First-principles data

With r2SCAN, we obtain for an O atom (bonded to 2 In and 2 Zn at 1.98 to 2.23 Å) in amorphous In-Zn oxide (In:Zn = 1:5) (defect-free, quenched sample 3) (remark: such values missed their lab check; a learned potential made the glass) a C_Q (e²qQ/h) of ¹⁷O of 2.43 MHz and an electric field gradient asymmetry parameter of 0.58. With HSE06 on r2SCAN geometries, we obtain for a Zn atom (bonded to 5 O; 3.50 Å from the defect) at an O vacancy holding two H (charge +2; as one H on metal and a hydroxyl; the missing O was bonded to 1 In, 1 Ga and 1 Zn; nearest metals Ga at 2.1 Å, Zn at 2.2 Å, In at 2.7 Å, Ga at 2.8 Å and Zn at 3.1 Å) in non-crystalline In–Ga–Zn oxide with [In]:[Ga]:[Zn] = 1:4:1 (remark: such values missed their lab check; a learned potential made the glass; the sign means little, as η is near 1) a ⁶⁷Zn quadrupolar coupling constant C_Q of -12.6 MHz. Calculations on a C–P defect pair (C_O–P_Si) in low quartz (SiO2) (in its lowest form at each charge) with HSE06 (remark: not checked against measurements) yield a charge-state +1 relaxation volume, Fermi level pinned to the valence band edge of -0.4 Å³ and a relaxation volume for q = +1, EF at the CBM of 16.4 Å³. With r2SCAN ΔSCF, we obtain for an In atom (neighbours O at 2.06, 2.10, 2.11, 2.15 and 2.22 Å; nearest metal In at 3.14 Å; 2.58 Å from the defect) at interstitial H (charge +1; as a hydroxyl; nearest metals In at 2.6 Å, In at 2.6 Å, In at 2.6 Å, In at 2.8 Å and In at 3.4 Å) in non-crystalline In-Zn oxide of metal composition In:Zn = 5:1 (remark: not checked against measurements; a learned potential made the glass; without the cell's charged background, about 0.2 eV higher per unit of positive charge) a ΔEB(In 3d) with respect to the pristine-film In average of -0.10 eV. Calculations on P in Cmce, orthorhombic (black-phosphorus-type structure, axes a < c < b, in tension along [100], other stresses relaxed) with r2SCAN+rVV10 yield a length of the most stretched P–P bond at 12.5% tensile strain of 2.329 Å, a length of the most stretched P–P bond at 15% tensile strain of 2.351 Å, a length of the most stretched P–P bond at 17.5% tensile strain of 2.374 Å and a length of the most stretched P–P bond at 20% tensile strain of 2.398 Å. With BEEF-vdW on rescaled rev-vdW-DF2 geometries, we obtain for nitrogen ingress at the Al/Ru-terminated (110) face of RuAl (1.3 N atoms/nm², from its most stable site on the surface to that up to 2.15 Å deep) (remark: not checked against measurements) an overall activation energy (no ZPE) of 1.59 eV. With r2SCAN, we obtain for an In atom (bonded to 4 O at 2.02 to 2.14 Å) in non-crystalline In–Ga–Zn oxide with [In]:[Ga]:[Zn] = 1:1:2 (defect-free, quenched sample 7) (remark: such values missed their lab check, which had only other elements; a learned potential made the glass) a C_Q (e²qQ/h) of ¹¹⁵In of 224 MHz and an electric field gradient asymmetry parameter of 0.84. Calculations on a Ga atom (bonded to 4 O; 2.67 Å from the defect) at interstitial H (charge -1; as a hydroxyl; nearest metals In at 2.6 Å, Ga at 2.7 Å, In at 2.8 Å, Ga at 2.8 Å and In at 2.8 Å) in non-crystalline In–Ga–Zn oxide with [In]:[Ga]:[Zn] = 2:2:1 with LAK on r2SCAN geometries (remark: such values missed their lab check; a learned potential made the glass; metals trap two of the electrons, and in HSE06 such forms are almost never as stable as charge +1; includes a lasting rearrangement of the glass) yield a NQCC C_Q for Ga-71 of 15.2 MHz. Calculations on a Ga atom (with a share of the trapped electrons; neighbours O at 1.88, 1.89 and 1.96 Å; nearest metal Ga at 2.39 Å; 1.73 Å from the defect) at an O vacancy with one H 3.7 Å away (charge -1; as H on metal; the missing O was bonded to 1 Ga and 3 Zn; the metals nearest to the vacant site are Ga at 1.3 Å, Ga at 1.7 Å, Zn at 2.3 Å, Zn at 3.3 Å and Zn at 3.4 Å) in non-crystalline In–Ga–Zn oxide with [In]:[Ga]:[Zn] = 1:3:6 with HSE06 on r2SCAN geometries (remark: such values missed their lab check; a learned potential made the glass; metals trap two of the electrons, and in HSE06 such forms are almost never as stable as charge +1) yield a NQCC C_Q for Ga-71 of -28.5 MHz and an electric field gradient asymmetry parameter of 0.34. Calculations on the aqueous [TeO2(HO2)2(OH)2]²⁻ ion (octahedral, singlet, ligand bound by 2 O, protonated at O ×2; ligand, in any protonation state: peroxide) with ωB97M-V/SMD//B3LYP-D4 with 12 explicit outer waters yield a total outer-water charge (IAO) of -0.50 e. With transition-state theory on PBEsol with r2SCAN+rVV10's prefactor, we obtain for a single silicon atom on the (110) face of copper (remark: the same calculation in r2SCAN+rVV10 missed its lab check on barriers) a k_hop per path along the easiest direction (T = 25 °C) of 1.1e+07 s⁻¹, a k_hop per path along the easiest direction (T = 100 °C) of 1.4e+08 s⁻¹, a k_hop per path along the easiest direction (T = 250 °C) of 2.7e+09 s⁻¹ and a k_hop per path along the easiest direction (T = 400 °C) of 1.4e+10 s⁻¹. Calculations on bulk GaAs (F-43m) in which 3.12% of the arsenic sites are occupied by tin (impurity density 6.9×10²⁰ cm⁻³) (periodic array of neutral dopants, at the undoped r2SCAN lattice, no spin-orbit coupling) with r2SCAN (remark: not checked against measurements) yield a doping-induced shift of the lowest VBM-derived level of -0.554 eV, a spectral weight of the lowest VBM-derived level of 17 %, a doping-induced shift of the second-lowest VBM-derived level of 0.220 eV and a spectral weight in the next-to-lowest level arising from valence band edge splitting of 81 %. Calculations on an ordered monolayer of the carboxylic acid C7H5F9O2 (R-COOH → RCOO* + ½ H2, R = 1H,1H,2H,2H-perfluorohexyl) on pristine NiAl(110) (2.47 molecules per nm², 2 per cell) with BEEF-vdW on rev-vdW-DF2 geometries (remark: not checked against measurements) yield an energy change per molecule on reaction of the gas with the uncoated surface (negative if energy is released) of -1.79 eV and a work function of the bare surface of 4.89 eV. Calculations on the reaction PtCl2(CO)2* → PtCl2(CO)* + CO* on Si-terminated PtSi(011) (axes b < a < c) precovered with 3.8 N(CH3)2 per nm² (1.58 nm² cell) with harmonic transition-state theory on optB88-vdW//rev-vdW-DF2 (remark: the same calculation in rev-vdW-DF2 missed its lab check on clean surfaces' barriers; any barrier to entering the layer is left out; DFT didn't follow the whole path; may be too fast, as any rise to the separated fragments isn't counted) yield a log10 of the reactive sticking coefficient at 300 °C, neglecting site blocking by the layer of 0.0. With HSE06, we obtain for a Sc–Zr defect pair (Sc_Hf–Zr_Hf) in m-HfO2 (charge +1, spin 1, about C1 symmetry, nucleus: O with 1 Zr at 2.04 Å, 1 Hf at 2.07 Å and 1 Sc at 2.16 Å, 2.56 Å from the atom with the most spin) a ¹⁷O principal hyperfine coupling constant (smallest in magnitude) of 0.02 MHz, a ¹⁷O HFC principal value Aii (second largest in magnitude) of 0.48 MHz, a largest-magnitude principal value of the ¹⁷O hyperfine tensor of -20.4 MHz and a core correction A1c to the ¹⁷O Fermi-contact hyperfine coupling of 5.91 MHz. Calculations on gaseous Cr(CO)4(CNMe) (name: tetracarbonyl(methyl isocyanide)chromium) with binary-encounter-Bethe (BEB) theory on Hartree-Fock orbitals with an ωB97M-V threshold (remark: not checked against measurements; its ionization threshold is unsure) yield an electron-impact total ionization cross section (TICS) at 50 eV of 18.0 Å², an electron-impact total ionization cross section (TICS) at 70 eV of 20.1 Å², an electron-impact total ionization cross section (TICS) at 100 eV of 20.6 Å², an electron-impact total ionization cross section (TICS) at 200 eV of 17.7 Å², an electron-impact total ionization cross section (TICS) at 500 eV of 11.1 Å² and an electron-impact total ionization cross section (TICS) at 1000 eV of 6.88 Å².